Simulation summary

triclinic Ba$_2$Sc$_2$(B$_2$O$_5$)(BO$_3$)$_2$ in P$\bar{1}$, no. 2 by HSE06 => calculated lowest direct bandgap 6.31 eV
orthorhombic ordered Ba$_{0.5}$Ca$_{0.5}$YF$_5$ in Cmc2$_1$, no. 36 by HSE06 => calculated lowest direct bandgap 8.98 eV